Calculated properties

| compound | symmetry | system | method | remark | result |
|---|---|---|---|---|---|
| Ru | P6₃/mmc | pair of Mn atoms, each substituting for Ru,, 96-site supercell, pair separation 4.69 Å, ideal site separation 4.69 Å, 2 common host neighbors, antiparallel spins | r2SCAN | the functionals find different magnetic states; this functional magnetizes the host in some of these cells, perhaps spuriously | magnetic moment of Mn (the lower of its 2 distinct values) 3.21 μB; magnetic moment of Mn (the higher of its 2 distinct values) 3.23 μB |
| Cu | Fm-3m | Mn-P pair (Mn on Cu's site and P on Cu's site), 108-site supercell, 4.41 Å apart, on lattice sites 4.37 Å apart, sharing 2 host neighbours | r2SCAN | - | local magnetic moment on Mn 3.92 μB; local magnetic moment on P 0.00 μB |
| HfB₂ | P6/mmm | interstitial Mn diffusion | r2SCAN | - | local magnetic moment on Mn in the most stable configuration 1.79 μB; relaxation volume Ω_rel of the lowest-energy state 24.2 Å3; shortest Mn-B distance in the lowest-energy state 1.90 Å |
| TiB₂ | P6/mmm | Mn-for-Ti substitution (Mn_Ti) | PBEsol on r2SCAN geometries | - | local magnetic moment on Mn 2.18 μB |
| Mo3Si | Pm-3n | Mn migration by the vacancy mechanism, on Mo's site, paired with a vacancy of Mo | PBEsol on r2SCAN geometries | - | local magnetic moment on Mn in the transition state 0 μB |
| Mo | Im3̄m | Mn_Mo-H_i pair, 108-site cell, d_pair = 2.80 Å, 2 host neighbors in common, CN(H–Mo) = 4 | r2SCAN | the functionals find different magnetic states; this functional magnetizes the host in some of these cells, perhaps spuriously | local magnetic moment on Mn 3.51 μB; local magnetic moment on H 0.00 μB |
| ZrB₂ | P6/mmm | interstitial Mn diffusion | r2SCAN | - | local magnetic moment on Mn in the most stable configuration 2.01 μB; relaxation volume Ω_rel of the lowest-energy state 23.7 Å3; shortest Mn-B distance in the lowest-energy state 1.93 Å |
| W₂N | I4₁/amd | interstitial Mn diffusion | PBEsol on r2SCAN geometries | - | local magnetic moment on Mn in the transition state 0 μB |